DFT results

- hydroxylated (-111) surface of monoclinic HfO2 with 2.3 terminal and 2.3 bridging OH groups per nm², O atom (bonded to C, and to Hf of the surface) of intact adsorbed RuCpEt(CO)2, coverage = 0.76/nm2: r²SCAN on r²SCAN+rVV10 geometries Bader effective charge of oxygen in the ground state -1.22 e, Bader charge on O in the core-hole state, including the charge of the hole -0.75 e, increase in the adsorbate's Bader electron population with the core hole (an overestimate of the charge transfer) 0.12
- alpha-quartz SiO2, fluorine incorporated on the oxygen sublattice neighboring sulfur incorporated on the oxygen sublattice, spin magnetic moments of 1 and 0 μB in charge states 0 and -1, respectively, metastable in charge state -1: DD-r²SCAN + one-dimensional multiphonon theory with HSE06 coupling (remark: one charge is never the lowest (negative U); depends on where the coupling is taken; such values missed their lab check badly, and real capture can be far faster) direct multiphonon electron capture cross-section at 300 K, charge state 0 7.6e-17 cm²